Simulation summary

r2SCAN+rVV10 predicts that K<sub>2</sub>Sn<sub>2</sub>O<sub>3</sub> (space group R32) has a shear modulus G of 23 GPa and a tensile modulus of 57 GPa.

r2SCAN+D4 gives AlS (space group P63/mmc) a shear modulus G of 20 GPa and a tensile modulus of 51 GPa.

r2SCAN predicts that TiMo<sub>2</sub>In<sub>2</sub>C<sub>2</sub> (space group P3m1) has a shear modulus G of 84 GPa and a tensile modulus of 212 GPa.

r2SCAN+U predicts that Ni<sub>37</sub>Os<sub>2</sub>O<sub>40</sub> (space group P1) has a shear modulus G of 93 GPa and a tensile modulus of 242 GPa.

r2SCAN predicts that BiTaO<sub>3</sub> (space group Fd-3m) has a shear modulus G of 45 GPa and a tensile modulus of 123 GPa.

r2SCAN gives SnMoO4 (space group P213) a shear modulus G of 17 GPa and a tensile modulus of 41 GPa.

r2SCAN predicts that Ca12Te4O25 (space group P1) has a shear modulus G of 50 GPa and a tensile modulus of 131 GPa.

r2SCAN predicts that NbGe<sub>2</sub> (niobium digermanide) (space group Cccm) has a shear modulus G of 93 GPa and a tensile modulus of 232 GPa.

r2SCAN predicts that InPaN<sub>2</sub> (space group R-3m) has a shear modulus G of 29 GPa and a tensile modulus of 80 GPa.

r2SCAN+rVV10 gives Sr2HfSe4 (space group Pbam) a shear modulus G of 27 GPa and a tensile modulus of 70 GPa.

r2SCAN+rVV10 predicts that AgTaF<sub>8</sub> (space group P-1) has a shear modulus G of 7 GPa and a tensile modulus of 17 GPa.

r2SCAN gives LaPrNi<sub>8</sub>Ru<sub>2</sub> (space group Pmma) a shear modulus G of 57 GPa and a tensile modulus of 150 GPa.

PBEsol gives blue gold (AuIn<sub>2</sub>) a shear modulus G of 22 GPa and a tensile modulus of 60 GPa.

r2SCAN+U predicts that NiSn<sub>2</sub>F<sub>6</sub> (space group Pa-3) has a shear modulus G of 12 GPa and a tensile modulus of 27 GPa.

r2SCAN gives Ca<sub>4</sub>Cd<sub>3</sub>ZnHf<sub>8</sub>O<sub>24</sub> (space group Pmc2<sub>1</sub>) a shear modulus G of 89 GPa and a tensile modulus of 228 GPa.

r2SCAN gives LiLa<sub>3</sub>Ta<sub>2</sub>O<sub>8</sub>F<sub>4</sub> (space group I4<sub>1</sub>/a) a shear modulus G of 30 GPa and a tensile modulus of 82 GPa.